Computed values

According to rev-vdW-DF2, the band of the antisymmetric C-H stretch of CH3 bonded to Si (6 modes per cell) at the reacting site before the step O-SiMe3* + Si2Cl6 → O-Si(SiCl3)Cl2* + SiMe3Cl (earlier: SiMe3(NMe2) binds at O-H and loses NMe2 as HNMe2; SiCl3 = trichlorosilyl) on hydroxylated (101) face of α-cristobalite SiO₂ with 4.9 OH nm⁻² present as single silanols (in-plane cell area of 1.6 nm²) (remark: not checked against measurements) has an infrared band strength per cell for out-of-plane polarisation of 14 km/mol.

At the rev-vdW-DF2 level, the band of the skeletal bend at CH bonded to two C and Ru (mixed with the antisymmetric Ru-C stretch of CH bonded to two C and Ru; one mode per cell) at the reacting site after the step O-H* + Ru(EtCp)2 → O-Ru(EtCp)* + EtCpH on hydroxylated (0001) surface of α-Al₂O₃ at a bridging OH coverage of 15.3 nm⁻² (in-plane cell area of 1.4 nm²) (remark: not checked against measurements; the product may have lower forms) shows an infrared band strength per cell for out-of-plane polarisation of 3.0 km/mol.

According to PBEsol, the band of the rock of NH2 bonded to Si (mixed with the antisymmetric Si-N stretch of NH bonded to two Si; 3 modes per cell) at the reacting site before the step N-H* + Hf(OMe)4 → N-Hf(OMe)3* + MeOH on β-Si₃N₄(0001) with surface densities of 6.0 nm⁻² for NH₂ and 6.0 nm⁻² for NH (in-plane cell area of 1.5 nm²) (remark: not checked against measurements; less sure, as it couples to atoms that were held; rough, from few k-points) has an IR intensity per cell summed over both in-plane directions of 600 km/mol.

At the PBEsol level, the band of the C-H stretch of CH3 bonded to O (the 3rd highest in wavenumber of 3 such; one mode per cell) at the reacting site before the step OMe* + H* → MeOH (earlier: MeOH dissociates at a bond to H) on bare Ir(111) (1.0 nm² cell) (remark: not checked against measurements) shows an infrared band strength per cell for out-of-plane polarisation of 9.8 km/mol.

At the PBEsol level, the band of the bend of GeH bonded to three Si (2 modes per cell) at the reacting site before the step Br* + H* → HBr(g) (at neighbouring atoms of two dimers in one row (Ge-Br and Ge-H)) on Si(001)-2×1 with all other surface sites capped by H (in-plane cell area of 2.4 nm²) (remark: not checked against measurements; rough, from few k-points) shows an IR intensity per cell summed over both in-plane directions of 550 km/mol.

According to PBEsol, the band of the in-plane vibration of H bonded to three Ru (the higher in wavenumber of 2 such; one mode per cell) at the reacting site after the step EtSH → SEt* + H* (EtSH dissociates at a bond to H) on pristine Ru(0001) (in-plane cell area of 1.0 nm²) (remark: not checked against measurements; the product may have lower forms) has an infrared band strength per cell for out-of-plane polarisation of 0.6 km/mol.

According to PBEsol, the band of the antisymmetric C-H stretch of CH2 bonded to C and N (2 modes per cell) at the reacting site before the step O-H* + O-SiH2(NEt2)* → (O)2SiH2* + HNEt2 (earlier: SiH2(NEt2)2 binds at O-H and loses NEt2 as HNEt2) on a-InGaZnO₄ (6.9 OH/nm²) (in-plane cell area of 1.2 nm²) (remark: not checked against measurements; one small patch, and a learned potential made the glass; rough, from few k-points) has an IR intensity per cell summed over both in-plane directions of 18 km/mol.

At the rev-vdW-DF2 level, the band of the Hf-Cl stretch of Cl bonded to Hf (the higher in wavenumber of 2 such; one mode per cell) at the reacting site before the step O-H* + O-HfCl3* → (O)2HfCl2* + HCl (earlier: HfCl4 binds at O-H and loses Cl as HCl; one surface proton had also moved) on hydroxylated m-HfO₂(001) surface at a bridging OH coverage of 7.6 nm⁻² (in-plane cell area of 1.1 nm²) (remark: not checked against measurements) shows an infrared band strength per cell for out-of-plane polarisation of 30 km/mol.